Calculated properties

rev-vdW-DF2 predicts that a 2D form of tungsten disulphide has an average in-plane Young's modulus of the sheet of 145.5 N/m.